Computed values

With DFT-r2SCAN, we obtain for intermetallic SrPd<sub>5</sub>Sn<sub>3</sub> [Cmcm] a density of 8.48 g cm⁻³, an energy above the convex hull of competing phases of 40 meV atom⁻¹, an energy of cohesion of 4.15 eV per atom and a density of states at the Fermi energy of 0.44 per eV per atom.